According to RPBE, interstitial W in WAl5 (space group #182) (remark: not checked against measurements; its lowest form is W on Al's site plus Al interstitial; may depend on the cell's size) has an effective formation energy at 300 °C and exact stoichiometry of 5.70 eV and an association energy for W on Al's site and Al interstitial (isolated defects minus complex) of 0.27 eV.
According to rev-vdW-DF2, substitutional Mo at a lattice site 0.8 Å below the stepped Ru(10-15) surface has a z(Mo) − z(top atoms of clean surface) of -0.73 Å, a distance of Mo from the ideal lattice position of 0.02 Å, a shortest Mo–Ru distance of 2.58 Å, a QTAIM charge of Mo of 0.68 e and a largest shift in a host atom's position of 0.03 Å.
At the B3LYP-D4/C-PCM level, the third transition state in the aqueous cleavage of the In-O bond of [In(OH)3-OSi(OH)3]⁻ (a cluster model of a silicate of In) by HCl (3 further explicit waters, etchant at 1 mol/L, its parts already together, a path on which the metal first binds the new group; at this point: In-O breaks) shows an In(central)–O(leaving) bond length of 3.145 Å and a magnitude of the imaginary wavenumber of 40 cm-1.
According to r2SCAN+rVV10, wurtzite-structure AlN containing 4.17 at.% zinc and 4.17 at.% tin relative to total cations (stress-free, Al44Zn2Sn2N48 SQS supercell, one configuration) (remark: this method missed its lab check) has an ε∞,⊥ of 4.36 and an ε∞ (E ∥ c) of 4.56.
At the r2SCAN+rVV10 level, an adsorbed ruthenium cluster of 2 atoms on single-layer WS2 (most favorable lying-down configuration) shows a d_min(Ru-Ru) in the cluster of 2.73 Å, a closest contact with a surface S atom of 2.14 Å, a sum of the Bader charges of the cluster atoms of 0.54 e, a Hirshfeld net spin population N↑ − N↓ of the cluster of 1.6 μB and a metal–support adhesion energy of the whole cluster, with the free cluster held in its adsorbed shape (positive if bound) of 3.96 eV.
At the HSE06-D3(BJ)//r2SCAN+rVV10 with a ωB97M-V cluster correction level, the etch step (*Si)(*SiH)SiCl2 + Cl2(g) → (*SiH)SiCl3 + *SiCl (Cl2 breaking the Si-Si back bond; once the site has reacted with 1 HCl) on H-terminated Si(110) (one H per surface Si atom) (simulation cell of 1.25 nm²) (remark: not checked against measurements) shows a reactant adsorption energy (negative if bound) of -0.23 eV and a reaction energy from separated reactants to product of -4.39 eV.
At the PBE0-D3(BJ)//ωB97X-D3(BJ) level, gaseous YCp2⁻ (singlet, anion of: bis(cyclopentadienyl)yttrium) shows a singlet–triplet electronic energy gap (ET − ES) of 0.04 eV.
According to r2SCAN+rVV10//rev-vdW-DF2, the reaction Cu(iPr-amd)* + H* → Cu* + HiPr-amd* on Cu(111) (HiPr-amd: N,N'-diisopropylacetamidine, iPr-amd: N,N'-diisopropylacetamidinate) (remark: the same calculation in rev-vdW-DF2 missed its lab check; the saddle is only one stage's, and another may be higher; DFT didn't follow the whole path) has an activation barrier with respect to the separately adsorbed reactants of 0.88 eV.
At the RPBE on r2SCAN geometries level, amorphous TaB2 with one added Al atom (initial guess: largest voids, structure relaxed, mean across sites) (remark: not checked against measurements; a learned potential made the glass; the glass settled further at some sites) shows a solution energy with bulk aluminum as the reference state of 0.51 eV.
According to ωB97M-V//ωB97X-D3(BJ), gaseous MoOCl(NEt2) (name: chloro(diethylamido)oxomolybdenum) (remark: not checked against measurements; a ground state's spin is unsure) has an adiabatic ionization potential of 7.36 eV, a vertical EA of 1.09 eV and an adiabatic electron affinity (EA_a) of 1.41 eV.
At the DFT-HSE06 level, an N vacancy near the interface of a Si3N4 layer on the polar faces of GaN (interface 1 between GaN (Ga face, (0001)) and amorphous Si3N4, 3.7 Å into the Si3N4, 3 Si nearest neighbours) (remark: one site in one model; the defect moves or rebonds away from this site; includes a wider rearrangement of the stack; this method missed its lab check) shows an Et − Ev (+1/-1), GaN of 2.46 eV, an Ec − E(+1/-1), GaN of 0.75 eV, an ε(+1/-1) − E_VBM, a-Si3N4 of 2.04 eV and an Ec − E(+1/-1), amorphous Si3N4 of 2.40 eV.
At the DFT-r2SCAN level, copper on the aluminum sublattice at an SISF on (111) in Al3Sc (scandium trialuminide) (space group #221) (one half-crystal displaced by 1/3[-1-12] relative to the other) (remark: not checked against measurements) shows an E_seg at the site nearest the fault plane, negative for binding of -0.166 eV and a change in fault energy per 1% of sites, estimated for a dilute random solid solution of -4.7 mJ/m².
According to a collision-limit estimate on CCSD(T)//PBE0-D3(BJ), the gas-phase reaction SnCl3(hmds) → SnCl3 + hmds (hmds: bis(trimethylsilyl)amido) (remark: not checked against measurements) has a maximum possible log10 k∞ at 200 °C, k∞ in s⁻¹ of -16.5, a maximum possible log10 k∞ at 300 °C, k∞ in s⁻¹ of -10.0 and a maximum possible log10 k∞ at 400 °C, k∞ in s⁻¹ of -5.4.
At the ωB97M-V without VV10//ωB97X-D3(BJ) level, gaseous C5Me5 (name: pentamethylcyclopentadienyl radical) (remark: not checked against measurements) shows an isotropic static electronic polarizability of 18.3 Å³.
At the HSE06-D3(BJ)//r2SCAN+rVV10 level, the reaction O-H* + B(OEt)3 → O-B(OEt)2* + EtOH (first ligand exchange) on α-cristobalite SiO2(101) with 4.9 single Si-OH groups per nm² (A = 1.63 nm² per surface cell) (remark: not checked against measurements) shows an adsorption energy before reaction (negative if bound) of -1.10 eV, an energy of reaction between isolated reactants and isolated products of -0.43 eV, an E(separated products, best site found) − E(separated reactants) of -0.56 eV, a product-complex energy relative to the separated reactants (products adsorbed, not yet desorbed) of -0.96 eV and a product desorption energy of 0.53 eV.
At the DFT-r2SCAN level, an O atom (bonded to 3 In and 2 Zn; to 2 In and 2 Zn without the defect; 3.06 Å from the defect) at an O vacancy (charge 0; the missing O was bonded to 2 In and 3 Zn; nearest metals Zn at 2.0 Å, In at 2.0 Å, Zn at 2.1 Å, In at 2.2 Å and Zn at 2.5 Å) in amorphous InZnO_x (In/Zn = 1/2) (remark: such values missed their lab check; a learned potential made the glass; it may ionize in a larger cell) shows an oxygen-17 quadrupolar coupling C_Q of 2.25 MHz and a quadrupolar asymmetry of 0.35.
At the r2SCAN+rVV10 level, Ta(NtBu)(NEt2)3 adsorbed on amorphous Al2O3 with 7.2 OH per nm² (intact molecule, surface coverage 0.45 nm^-2) (remark: one small patch, and a learned potential made the glass; the surface is metastable, as it has a lower form; at best metastable, as a reacted form is lower in r2SCAN+rVV10) shows a d_min(Ta_ads-O_surf) of 2.31 Å, a min. d(H···N), H-bond with surface O-H as the donor of 1.61 Å, a largest Ta-N bond length change upon adsorption of 0.069 Å, a largest C-N bond length change upon adsorption of 0.028 Å and a maximum change in C–C bond length upon adsorption of 0.011 Å.
At the LDA on PBEsol geometries level, randomly distributed Al vacancies in CuAl2 (copper dialuminide) (space group #140) (Al-site fraction 4%, overall site fraction 2.9/100) shows a Fermi-level DOS per atom of 0.37 states/(eV atom).
At the PBEsol on HSE06 geometries level, a Pt atom occupying a Ga lattice site in InGaZnO4 (IGZO) (space group #10) (Ga and Zn ordered in rows, charge +2, spin 1/2, about C1 symmetry, nucleus: In with 6 O at 2.13 to 2.25 Å, 3.68 Å from the atom with the most spin) shows a spin-up minus spin-down electron count in the atom's Voronoi cell of 0.000 electrons.
At the harmonic transition-state theory on optB88-vdW//rev-vdW-DF2 level, ligand dissociation (Al(CH3CH(CH2)CH3)3Cl* → Al(CH3CH(CH2)CH3)2Cl* + CH3CH(CH2)CH3*) on the Al/Ir termination of IrAl(110) (remark: the same calculation in rev-vdW-DF2 missed its lab check on barriers; a bond is so stretched that an adsorbate may be little more than its pieces; the path may not begin at the reactant's pose; DFT didn't follow the whole path) shows a log10 of the forward rate constant in s⁻¹ at 200 °C of 11.8, a log10 of the forward rate constant in s⁻¹ at 300 °C of 12.0 and a log10 of the forward rate constant in s⁻¹ at 400 °C of 12.2.
According to ωB97M-V//PBE0-D3(BJ), the gas-phase reaction Rh(C5Me5)(cod) + NH3 → Rh(NH2)(cod) + C5Me5H (cod: 1,5-cyclooctadiene) (remark: not checked against measurements; the saddle lies below the separated products; the barrier from the reactants' complex may be much higher) has a ΔH^‡ at 298 K for one step, referenced to isolated reactants of 186.9 kJ mol⁻¹, a one-step Gibbs activation energy at 298 K and 1 bar with respect to the free reactants of 237 kJ mol⁻¹, a one-step Gibbs activation energy at 500 K and 1 bar with respect to the free reactants of 271 kJ mol⁻¹ and a one-step Gibbs activation energy at 700 K and 1 bar with respect to the free reactants of 306 kJ mol⁻¹.
According to PBE0-D3(BJ)/SMD//B3LYP-D4, aqueous-phase Si–Cl scission of Si(OH)3-Cl by HF (direct mechanism with no adduct intermediate, 3 additional explicit waters, etchant concentration 1 mol/L) (remark: this method missed its lab check) has a Gibbs free energy barrier at 25 °C (largest rise from the reactants or any preceding minimum) of 49.0 kJ mol⁻¹ and a base-10 logarithm of the per-bond Eyring rate in s⁻¹ at 25 °C and an etchant concentration of 1 mol L⁻¹ of 4.2.
At the DFT-PBEsol level, interstitial W in W5Si3 (pentatungsten trisilicide) (space group #140) (remark: the same calculation in r2SCAN missed its lab check on diffusion in compounds; its lowest form is W on Si's site plus Si interstitial; a lower path may exist) shows a migration barrier perpendicular to the c axis of 1.93 eV, a sum of defect formation energy and basal-plane migration barrier, stoichiometric crystal at 300 °C of 7.05 eV, a basal-plane migration barrier relative to the lowest metastable state on the path of 1.76 eV, an energy of the saddle point for in-plane (basal) diffusion above the unreconstructed defect configuration of 1.14 eV, a migration barrier along c of 2.33 eV and an activation energy for diffusion along c (formation + migration), stoichiometric crystal at 300 °C of 7.45 eV.
According to HISS, F_O in amorphous In-Ga-Zn-O (In:Ga:Zn = 5:1:3) (O site originally coordinated by Zn (2.10 Å) and three In (2.10, 2.12 and 2.33 Å)) (remark: a learned potential made the glass; not checked against measurements; one site in one model) has a ΔE_rxn of O vacancy filling (½F2 reference, charge 0 → +1, EF = EC, negative when favored) of -4.32 eV and a ΔE_rxn of O vacancy filling (½F2 reference, charge +2 → +1, EF = EC, negative when favored) of -4.77 eV.